Computed values

Ga$_{6}$N$_{5}$P in Cm
functional: r2SCAN+D4
calculated energy of the lowest unoccupied state relative to the highest occupied state: 0.017 eV

ZB InAs, substitutional Pb impurity at the In site (PbIn), 6.25% Pb
functional: PBEsol
calculated energy of the lowest unoccupied state relative to the highest occupied state: 0.000 eV

W$_{3}$MoO$_{12}$ in P4, substitutional Ta impurity at the W site (TaW) (site 3 of 3), 1 in 6
functional: LDA
calculated energy of the lowest unoccupied state relative to the highest occupied state: 0.000 eV

beta-Ge$_{3}$N$_{4}$ in P6$_{3}$/m, substitutional O impurity at the N site (ON) (site 1 of 2), 6.25% O
functional: PBEsol
calculated energy of the lowest unoccupied state relative to the highest occupied state: 0.000 eV

NbAs in I4$_{1}$md
functional: rSCAN
calculated energy of the lowest unoccupied state relative to the highest occupied state: 0.000 eV

H$_{2}$PbFe$_{2}$As$_{2}$O$_{10}$ in C2/m
functional: PBE
remark: not the ground state
calculated energy of the lowest unoccupied state relative to the highest occupied state: 0.026 eV
calculated widest gap in the density of states around E$_{F}$: 0.232 eV

cubic SrSi$_{2}$, substitutional Ge impurity at the Si site (GeSi), 1 in 16
functional: PBE
calculated energy of the lowest unoccupied state relative to the highest occupied state: 0.000 eV

B20 CoSi, neutral Si vacancy (VSi), 32-atom cell
functional: RPBE
remark: doubtful: the moment doesn't fit the electron count, so bands are partly filled on this k-mesh
calculated energy of the lowest unoccupied state relative to the highest occupied state: 0.000 eV

Ba2LaSbO6 in R-3, N substituting for O, 1 in 24
functional: B3LYP
calculated energy of the lowest unoccupied state relative to the highest occupied state: 2.687 eV
M$_{tot}$ per cell: 1 μB
largest on-site spin moment: 0.568 μB

Ge$_{3}$Si$_{11}$ in R3m, neutral Ge vacancy (VGe) (next to 4 Ge), 42-atom cell
functional: HSE06
remark: doubtful: the moment doesn't fit the electron count, so bands are partly filled on this k-mesh
calculated energy of the lowest unoccupied state relative to the highest occupied state: 0.000 eV
M$_{tot}$ per cell: 1 μB
largest on-site spin moment: 0.132 μB

Ga$_{4}$TeSe$_{2}$S in P3m1, substitutional Pb impurity at the Ga site (PbGa) (site 1 of 4), 1 in 16
functional: LDA
calculated energy of the lowest unoccupied state relative to the highest occupied state: 0.000 eV

TaNbP$_{2}$ in P1, substitutional As impurity at the P site (AsP) (site 3 of 4), 1 in 12
functional: HSE06
calculated energy of the lowest unoccupied state relative to the highest occupied state: 0.086 eV